Simulation summary

La₄CoPt (space group C2/c) by r²SCAN -> ω_p 1.81 eV, root-mean-square Fermi velocity 2.22 ×10⁵ m/s, interconnect figure of merit ρλ 35.4 ×10⁻¹⁶ Ω m², minimum plasma frequency 1.61 eV, largest intraband plasma frequency 2.04 eV, ρ_0λ along the best axis 29.4 ×10⁻¹⁶ Ω m²
Fr₂KVF₆ (space group R3̄m) by r2SCAN+U -> energy above hull (E_hull) 0.0 meV/atom, ρ 5.65 g/cm³, spin-orbit-corrected formation energy per atom -3.163 eV atom⁻¹
CsCl-type CaPd (space group Pm3̄m) by r²SCAN -> formation energy from the elements -0.7 eV atom⁻¹
Zn₂(O₂)F₄ (space group Cm) by r2SCAN+rVV10 -> m*_h,a 4.1 m0, hole mass along the b-axis 12 m0
Ag₃CoF₆ (space group P2₁/c) by r2SCAN+U shifted to the HSE06 gap -> refractive index (589 nm, 24° from c) 1.94, real part of the refractive index at 589 nm with the electric field 56° off the a axis 2.01, real part of the refractive index for E ∥ b at 589 nm 2.07
TiNbO₄ (space group Cm) by r2SCAN+U -> conduction-band effective mass 1.60 m0
TaNbCrMn (space group F4̄3m) by r²SCAN -> lightness in the CIE L*a*b* color space 80, a* coordinate in CIELAB color space -1, b* coordinate in CIELAB colour space -2, chroma in the CIE L*a*b* colour space 2
Na₂Mn₂OSe₂ (space group I4/mmm) by r²SCAN -> in-plane electron effective mass m*_ab 0.92 m0, electron effective mass m_e* along the c direction 4.6 m0
Sb₆O₁₃ (space group P2₁/m) by HSE06 -> calculated E_gap 2.9 eV
MnPd₆Zn₃ (space group P2₁/m) by r²SCAN -> average volume per atom 14 Å^3/atom
C₁₀H₂₁Br₂N₃ (space group P2₁) by r2SCAN+rVV10 -> bulk modulus B 11 GPa
Ba5Pt2AlO11 (space group Pnma) by r²SCAN -> net magnetization 0.1 μ_B/atom